Simulation summary

| formula | case | functional | remark | result |
|---|---|---|---|---|
| V_OH defect (one H inside an O vacancy) in a-In-Ga-Zn-O with In:Ga:Zn = 2:1:1 | averaged over sites | DD-PBE0 | a learned potential made the glass; not checked against measurements; leaves out levels buried in the valence band, so may be too shallow; some of its traps are shallow in r2SCAN, and may ionise in a larger cell | position of the filled Kohn-Sham defect state relative to the CBM, q = -1 -1.49 eV |
| V_O in amorphous In-Ga-Zn-O (In:Ga:Zn = 3:1:2 at. ratio) | averaged over sites | HISS | a learned potential made the glass; leaves out levels buried in the valence band, so may be too shallow; some of its traps are shallow in r2SCAN, and may ionise in a larger cell | position of the filled Kohn-Sham defect state relative to the CBM, q = 0 -1.47 eV |
| V_O in amorphous In-Ga-O (In:Ga = 1:5 at. ratio) | averaged over sites | HISS | a learned potential made the glass; leaves out levels buried in the valence band, so may be too shallow | position of the filled Kohn-Sham defect state relative to the CBM, q = 0 -2.63 eV |
| H-occupied O vacancy in amorphous In-Zn oxide with In:Zn = 1:3 | averaged over sites | HISS | a learned potential made the glass; not checked against measurements; leaves out levels buried in the valence band, so may be too shallow; some of its traps are shallow in r2SCAN, and may ionise in a larger cell | position of the filled Kohn-Sham defect state relative to the CBM, q = -1 -1.05 eV |